Computed values

| formula | symmetry | functional | C46 [GPa] |
|---|---|---|---|
| C12H12Cl4Cu2N6 | No. 15 | r2SCAN+rVV10 | 0.5 |